Calculated properties

Crystal & Symmetry & Method & Remark & Result \\
\hline
Na6SbBi & P-6m2, #187 & PET-MAD-S 1.6 (machine-learned potential) & - & Hill shear modulus 10.98 GPa; Hill-averaged Young's modulus 27.82 GPa; C11 42.85 GPa; C12 15.79 GPa; C13 4.80 GPa; C33 42.86 GPa \\
CaGe2 & P-3m1, #164 & PET-OMat-S (machine-learned potential) & - & Hill shear modulus 31.80 GPa; Hill-averaged Young's modulus 78.88 GPa; E − E(R-3m) 12.37 meV/atom; VRH Poisson's ratio 0.240; longitudinal sound velocity vl (polycrystalline) 4.631 km/s; polycrystalline shear wave velocity 2.708 km/s \\
Bi4PO4I & C2/m, #12 & SevenNet-0 (machine-learned potential) & - & Hill shear modulus 28.83 GPa; Hill-averaged Young's modulus 72.88 GPa \\
Mg5Sn2O7 & C2/m, #12 & SevenNet-0 (machine-learned potential) & - & Hill shear modulus 38.95 GPa; Hill-averaged Young's modulus 97.15 GPa; VRH Poisson's ratio 0.247; longitudinal sound velocity vl (polycrystalline) 5.184 km/s; polycrystalline shear wave velocity 3.004 km/s; θD^el 422.7 K \\
Ga2In2AsSb3 & Pm & MACE-MPA-0 (machine-learned potential) & - & Hill shear modulus 21.48 GPa; Hill-averaged Young's modulus 55.62 GPa; VRH Poisson's ratio 0.295; HV (empirical estimate) 3.243 GPa; longitudinal sound velocity vl (polycrystalline) 3.722 km/s; polycrystalline shear wave velocity 2.007 km/s \\
SnPb3Te4 & Pm-3m, #221 & GFN1-xTB (tight binding) & - & Hill shear modulus 54.89 GPa; Hill-averaged Young's modulus 139.4 GPa; C11 340.6 GPa; C12 -18.52 GPa; C44 17.52 GPa; VRH Poisson's ratio 0.270 \\
Hf4CdAlC2 & P-6m2, #187 & MACE-MPA-0 (machine-learned potential) & - & Hill shear modulus 74.48 GPa; Hill-averaged Young's modulus 186.5 GPa; C11 245.2 GPa; C12 83.20 GPa; C13 66.71 GPa; C33 209.6 GPa \\
BaHfInSi2 & Cmmm, #65 & PET-OMAD-S (machine-learned potential) & - & Hill shear modulus 21.58 GPa; Hill-averaged Young's modulus 57.67 GPa; VRH Poisson's ratio 0.336; longitudinal sound velocity vl (polycrystalline) 3.555 km/s; polycrystalline shear wave velocity 1.767 km/s; θD^el 206.4 K \\
InAl2P2As & Imm2, #44 & DFT (PBEsol) & - & Hill shear modulus 37.87 GPa; Hill-averaged Young's modulus 97.31 GPa \\
As5P3O12 & P1, #1 & SevenNet-0+D3(BJ) (machine-learned potential) & doubtful: it relaxed to a cell whose proportions differ from the given one's by over 8% & Hill shear modulus 7.72 GPa; Hill-averaged Young's modulus 19.53 GPa; VRH Poisson's ratio 0.265 \\
Sr2ZrHfO6 & Pmm2, #25 & SevenNet-l3i5 (machine-learned potential) & - & Hill shear modulus 65.49 GPa; Hill-averaged Young's modulus 170.7 GPa; VRH Poisson's ratio 0.303; longitudinal sound velocity vl (polycrystalline) 6.128 km/s; polycrystalline shear wave velocity 3.257 km/s; θD^el 443.9 K \\
Nb4CN3 & Pmm2, #25 & PET-MAD-S 1.6 (machine-learned potential) & - & Hill shear modulus 185.6 GPa; Hill-averaged Young's modulus 452.1 GPa; VRH Poisson's ratio 0.218; longitudinal sound velocity vl (polycrystalline) 7.955 km/s; polycrystalline shear wave velocity 4.775 km/s; θD^el 710.2 K \\
ordered HgSe0.25Te0.75 & P3m1, #156 & Stillinger-Weber (force field) & - & Hill shear modulus 15.24 GPa; Hill-averaged Young's modulus 41.03 GPa; C11 66.00 GPa; C12 35.37 GPa; C13 31.88 GPa; C33 68.96 GPa \\
ReNi4 & I4/m, #87 & DFT (PBEsol) & - & Hill shear modulus 126.5 GPa; Hill-averaged Young's modulus 329.1 GPa; C11 404.2 GPa; C12 194.2 GPa; C13 224.8 GPa; C33 378.6 GPa \\
Sc3BSn & Pm-3m, #221 & DFT (PBEsol) & - & Hill shear modulus 73.65 GPa; Hill-averaged Young's modulus 173.3 GPa; C11 209.8 GPa; C12 28.92 GPa; C44 64.17 GPa; VRH Poisson's ratio 0.176 \\
ordered ZnTe0.25Se0.75 & R3m, #160 & MACE-MPA-0+D3(BJ) (machine-learned potential) & - & Hill shear modulus 22.87 GPa; Hill-averaged Young's modulus 60.72 GPa; C11 95.85 GPa; C12 42.31 GPa; C13 36.31 GPa; C33 107.5 GPa \\